Computed values

Ca2 Ni1 O6 Sb1 in P-1
functional: r2SCAN+U
theoretical Eg (direct): 0.67 eV
theoretical fundamental gap including spin–orbit effects: 0.56 eV